First-principles data

Within PET-MAD corrected by r²SCAN, by classical dynamics, KPbBiF6 (Cmcm) (element: F, temperature: 800, vacancies: 0) is found to have a log₁₀ F tracer diffusivity (or upper bound) in the defect-free crystal at 800 K from MD with a DFT-corrected potential of -4.85 cm²/s, a base-10 logarithm of the partial ionic conductivity of fluorine at 800 K with no defects introduced (value or upper bound) of 0.23 log₁₀ of S/cm and an E_a for F diffusion (perfect lattice, DFT-corrected MLIP-MD) of 0.25 eV.
Within PET-MAD corrected by r²SCAN, by classical dynamics, TlBiF4 (No. 123) (element: F, temperature: 800, vacancies: 0) is found to have a log₁₀ F tracer diffusivity (or upper bound) in the defect-free crystal at 800 K from MD with a DFT-corrected potential of -4.84 cm²/s, a base-10 logarithm of the partial ionic conductivity of fluorine at 800 K with no defects introduced (value or upper bound) of 0.26 log₁₀ of S/cm and an E_a for F diffusion (perfect lattice, DFT-corrected MLIP-MD) of 0.23 eV.